With GGA-PBEsol, we obtain for Fe2 Ir2 Pd3 Pt1 in Pmmm (lattice parameters set to Fe2PtPd3Ni2 values) a magnetic moment of 0.95 μB/atom.
With rVV10, we obtain for B2 cobalt monosilicide (antiferromagnetic order between adjacent (110) planes) a magnetic moment of 0.00 μB/atom.
Calculations on Co1 Fe6 Ni1 in Cmmm ([010], [100] shear strain component = +2.25%) with r²SCAN+rVV10 yield a magnetic moment of 2.34 μB/atom.
Calculations on β-oxygen in R-3m (-2% equibiaxial strain in (0001)) with TM yield a magnetic moment of 1.00 μB/atom.
With rVV10, we obtain for Cr2 S6 Ti1 in C2/m (+1.5% strain along the [010] axis, no transverse cell relaxation) a magnetic moment of 0.48 μB/atom.
With rMS-RPBEl, we obtain for Fe2 Ta1 in Fd-3m a magnetic moment of 0.93 μB/atom.
With r²SCAN, we obtain for RuCoPbO6 in P-31c a magnetic moment of 0.13 μB/atom.
Calculations on Cl5 Cu1 Fr2 in P4/mmm (+1.5% equibiaxial strain in (001)) with GGA-PBEsol (remark: doubtful: the k-mesh, or the interpolation on it, may be too coarse) yield a magnetic moment of 0.09 μB/atom.
With mBEEF, we obtain for C16H28CuN2O2 in C2/c (-1.5% biaxial strain in the (100) plane) a magnetic moment of 0.02 μB/atom.
Calculations on Ti2CoPt2CuAl2 in P-4m2 (+3% shear strain between [001] and [100]) with r²SCAN (remark: not the ground state) yield a magnetic moment of 0.26 μB/atom.
With GGA-PBEsol, we obtain for Co1 Mn4 Nb5 in P4/mmm a magnetic moment of 0.16 μB/atom.
Calculations on Cu1 F4 Sr1 in I41/a with GGA-PBEsol yield a magnetic moment of 0.17 μB/atom.